Computed values

Crystal & Symmetry & Functional & Elastic constant (C11) [GPa] & Elastic constant (C12) [GPa] & Elastic constant (C13) [GPa] & Elastic constant (C22) [GPa] & Elastic constant (C23) [GPa] & Elastic constant (C33) [GPa] \\
\hline
MgAgZn₃ & P2₁/m, #11 & r2SCAN & 96.0 & 56.4 & 71.6 & 144 & 48.1 & 122 \\